LaAu$_{2}$In$_{2}$ (I4/mmm, no. 139)
functional: DFT (r2SCAN)
mass density: 10.53 g/cm³
energy above the lowest-energy combination of other phases: -9 meV per atom
cohesive energy E$_{c}$: 3.82 eV per atom
D(E$_{F}$): 0.49 per eV per atom

CdCrS$_{2}$ (I2$_{1}$2$_{1}$2$_{1}$, no. 24)
functional: hybrid DFT (HSE06)
theoretical band-gap energy: 1.6 eV

BaPtH6 (R-3m)
functional: hybrid DFT (HSE06)
theoretical band-gap energy: 3.7 eV

CdGaAlTe$_{4}$ (I-4, no. 82)
functional: r2SCAN+rVV10
static ε$_{r}$: 11

AgZrS$_{2}$ (P6$_{3}$/mmc, no. 194)
functional: DFT (r2SCAN)
mean atomic volume: 22 Å^3/atom

BaMg2F6 (Fm-3m)
functional: DFT (r2SCAN)
electronic dielectric constant: 2.11

LaAsS (Pnma)
functional: r2SCAN+rVV10
mean atomic volume: 24 Å^3/atom

Tl$_{2}$BaF$_{4}$ (I4/mmm, no. 139)
functional: DFT (r2SCAN)
formation energy per atom: -2.9 eV per atom

CsCl-type AgZn
functional: DFT (r2SCAN)
mass density: 9.26 g/cm³
energy above the lowest-energy combination of other phases: 16 meV per atom
D(E$_{F}$): 0.23 per eV per atom

Th$_{2}$TiOsIr$_{2}$Al$_{8}$ (Cmcm, no. 63)
functional: DFT (r2SCAN)
mean atomic volume: 17 Å^3/atom

PdPtTe3 (R-3m)
functional: vdW-DF-cx
mean atomic volume: 23 Å^3/atom

Bi2GeI2 (R-3m)
functional: optB86b-vdW
theoretical smallest direct band-gap energy E$_{g}$,dir: 0.10 eV